amorphous SiO2 with a surface OH density of 4.1 nm⁻², band of the C-C stretch of CH bonded to two C and Hf (mixed with the skeletal bend at Hf bonded to five C, two N and O; the lower in wavenumber of 2 such; one mode per cell) at the reacting site before the step O-H* + O-Hf(C5H5)(NMe2)2* → (O)2Hf(C5H5)(NMe2)* + HNMe2 (earlier: HfCp(NMe2)3 binds at O-H and loses NMe2 as HNMe2), A_cell = 1.5 nm²
functional: DFT (PBEsol)
remark: one small patch, and a learned potential made the glass
⟨d⟩ of the stretching bonds: 1.419 angstrom

Si(001)-(2×1):H surface (termination intact outside the sites involved), band of the Ge-H stretch of GeH2 bonded to two Si (the lower in wavenumber of 2 such; one mode per cell) at the reacting site before the step Cl* + H* → HCl(g) (with both atoms from the first of two neighbouring top atoms that aren't dimerised (SiH-Cl and GeH-H); each site atom also has an outer H), A_cell = 2.4 nm²
functional: DFT (PBEsol)
⟨d⟩ of the stretching bonds: 1.548 angstrom